DFT results

4H-carborundum (#186), P-for-Si substitution paired with a vanadium-for-Si substitution, 4H polytype, charge 0, C1 symmetry, local vibrational mode: the only one, mostly of atoms other than the defect's P, in a phonon gap; HSE06 at r2SCAN's lattice (remark: its lab check passed, but had no case like this); harmonic wavenumber 681 cm-1
β-Si3N4(0001) with NH2 and NH coverages of 6.0 and 6.0 nm⁻², band of the C-C stretch of CH2 bonded to C and Ru (mixed with the umbrella of CH3 bonded to C; scissor of CH2 bonded to C and Ru; the higher in wavenumber of 2 such; one mode per cell) at the reacting site after the step Ru(dmbd)(CO)3 → Ru(dmbd)(CO)2* + CO (dmbd = 2,3-dimethylbutadiene), 1.5 nm² cell; DFT-PBEsol (remark: not checked against measurements; the product may have lower forms); infrared intensity (per cell, field normal to the surface) 1.0 km/mol
rhombohedral YOF (R-3m), Fe on Y's site; DD-RSH-CAM (remark: less sure for a partly filled d or f shell; a charge may not be stable; the carriers may be the host's own; the host's gap may be too wide; this method missed its lab check); transition level above valence band (+2/+1) 1.78 eV; transition level below conduction band (+2/+1) 6.74 eV
amorphous InGaZnO4 with a low mass density of 5.24 g cm⁻³, O atom (neighbours Ga at 1.80 Å (which has 4 O), Zn at 1.91 Å (2 O), In at 2.12 Å (5 O); 3.22 Å from the defect) at an O vacancy (charge 0; the missing O was bonded to 2 In, 1 Ga and 1 Zn; nearest metals Ga at 1.6 Å, Zn at 1.7 Å, In at 2.5 Å, In at 3.2 Å and Ga at 3.8 Å); LAK with a full core hole on r2SCAN geometries (remark: such values missed their lab check; a learned potential made the glass); shift of the onset of the O K-edge absorption (relative to the same atom without the defect) -0.46 eV; shift of the centroid of the O K-edge absorption (relative to the same atom without the defect) 0.19 eV
F interstitial in 5:1:6 (In:Ga:Zn) amorphous In-Ga-Zn oxide, mean over sites; DD-PBE0 + transition-state theory with r2SCAN prefactors (remark: a learned potential made the glass; not checked against measurements; a lower hop is often missed; one hop doesn't show how mobile it is); log10 of the lowest-barrier hop's rate per second (charge -1, F moves to another place, at 100 °C) 0.6; log10 of the lowest-barrier hop's rate per second (charge -1, F moves to another place, at 250 °C) 4.1; log10 of the lowest-barrier hop's rate per second (charge -1, F moves to another place, at 400 °C) 6.1
aminated monoclinic HfO2(001), with 3.8 bridging NH2 and 3.8 bridging OH per nm², band of the Mo-N stretch of NH bonded to two Hf and Mo (mixed with the skeletal bend at Hf bonded to N and five O; one mode per cell) at the reacting site after the step N-H* + MoO2Cl2 → N-MoO2Cl* + HCl, 1.1 nm² cell; DFT-PBEsol (remark: such values missed their lab check in r2SCAN+rVV10; the product may have lower forms); harmonic wavenumber 645 cm-1
zinc(II) oxide (ZnO), Cu_Zn-Li_i, charge +1, spin 1/2, about C1 symmetry, nucleus: O with 1 Cu at 1.96 Å and 3 Zn at 2.00 to 2.02 Å, 1.96 Å from the atom with the most spin; DFT-HSE06; net p spin on the atom (in its PAW sphere) 0.066 electrons
an As dangling bond (backed by two Ga and one Al) near the interface of Al2O3 on As-terminated GaAs(001), 1.0 Å into the GaAs from interface 2, the lower As-terminated (001) face of GaAs against Al2O3, total charge -1, reaction: As-H + H in a bond of the channel → bare As + H2; HSE06 + transition-state theory with a kT/h prefactor (remark: one path at one site in one model; a route with other bond changes is lower; the bonds that change differ from those named; not checked against measurements); log10 of the zero-point-corrected forward rate per second (at 125 °C) 0.6; log10 of the zero-point-corrected forward rate per second (at 400 °C) 5.9; log10 of the zero-point-corrected reverse rate per second (at 125 °C) 0.1; log10 of the zero-point-corrected reverse rate per second (at 400 °C) 5.6
2H-MoSe2 (P63/mmc) with N on 1% of the Se sites (3.2×10²⁰ cm⁻³), bulk layered crystal, periodic array of neutral dopants, at the undoped r2SCAN+rVV10 lattice, no spin-orbit coupling; r2SCAN on r2SCAN+rVV10 geometries (remark: not checked against measurements; its carriers are neither clearly free nor bound; the valence band edge is ill-defined); calculated mean energy of the minority-spin impurity band in the gap (above the valence band edge) 0.15 eV; calculated bottom of the minority-spin impurity band in the gap (above the valence band edge) 0.12 eV; calculated top of the minority-spin impurity band in the gap (above the valence band edge) 0.20 eV; filling of the minority-spin impurity band in the gap 8 %; share on N of the minority-spin impurity band in the gap 11 %; share on N's neighbors of the minority-spin impurity band in the gap 14 %
Pr-doped, O-deficient tetragonal Hf0.5Zr0.5O2 (P42/nmc) with Pr on 18.8% of cation sites and compensating vacancies on 4.69% of O sites, stress-free, one quasi-random Hf13Zr13Pr6O61 cell; HSE06 on r2SCAN+rVV10 geometries (remark: not checked against measurements; the tetragonal cell is distorted, and is tetragonal only on average; nearer to cubic than to tetragonal; 4f levels left out); calculated band gap (counting any defect levels) 5.30 eV
amorphous phase of In-Ga-Zn-O with 1:1:4 cation stoichiometry, In atom (neighbours O at 2.03, 2.15, 2.19 and 2.25 Å; H at 1.78 Å; nearest metal Zn at 3.00 Å; 1.78 Å from the defect) at an O vacancy holding two H (charge 0; as two H on metals; the missing O was bonded to 1 In, 1 Ga and 2 Zn; nearest metals Ga at 1.8 Å, Zn at 2.1 Å, In at 2.4 Å, Zn at 2.6 Å and Ga at 3.3 Å); HSE06 on r2SCAN geometries (remark: such values missed their lab check, which had only other elements; a learned potential made the glass); quadrupole coupling C_Q of ¹¹⁵In -430 MHz; field-gradient asymmetry η 0.82
Ge-O bond breaking in the cluster Ge(GeH3)(OH)2-OGeH3, modelling the native oxide of germanium, by HF in aqueous solution, 3 further explicit waters, etchant at 1 mol/L, associative path; LC-ωPBE-D3(BJ)/SMD//B3LYP-D4 (remark: this method missed its lab check); Gibbs energy of the product complex relative to the separated reactants (25 °C) 16.9 kJ/mol